r²SCAN predicts that Ta2Zr2In2AlGa (space group No. 99) (superlattice with a 3 + 3 repeat) has a density of 9.519 g/cm³, a mean distance to the nearest neighbour of 2.891 Å, a lattice constant a of 2.991 Å, a lattice constant c of 50.92 Å, a mean distance from Al to its 12 nearest neighbours of 2.926 Å and a mean distance from Ga to its 12 nearest neighbours of 2.898 Å. r²SCAN gives beta-MoGe2 a density of 8.872 g/cm³, a mean distance to the nearest neighbour of 2.665 Å, a lattice constant a of 3.320 Å, a lattice constant c of 8.192 Å and a mean distance from Mo to its 10 nearest neighbours of 2.711 Å. Experiment gives it a density of 8.91 g/cm³ (β, MoSi2 type, X-ray) and a = 3.313, c = 8.195 Å (β, X-ray diffraction).